First-principles data

| Compound | Case | Theory | Remark | A_iso(²⁹Si) [MHz] | Axial component b of the ²⁹Si hyperfine tensor (A∥ = a + 2b) [MHz] |
|---|---|---|---|---|---|
| 4H-SiC | pair made of Si on the C site and a Ti atom occupying a Si lattice site (Si_C–Ti_Si), 4H polytype, charge -1, spin 1/2, on the quasi-cubic site of C and the quasi-cubic site of Si, about Cs symmetry, nucleus: Si with 3 C at 1.88 to 1.89 Å and 1 Si at 2.17 Å, 3.82 Å from the atom with the most spin, mean of 2 alike | r2SCAN on HSE06 geometries | a mean over unlike nuclei or directions; the isotropic part lacks core polarization | -21.8 | -1.07 |
| diamond cubic Si | pair made of a substitutional S dopant and interstitial H (S_Si–H_i), charge 0, spin 1/2, about C3v symmetry, nucleus: Si with 4 Si at 2.35 to 2.37 Å, 3.81 Å from the atom with the most spin, mean of 6 alike | DD-PBE0 on HSE06 geometries | the cell is far too small for this state; the isotropic part lacks core polarization | -21.8 | -0.97 |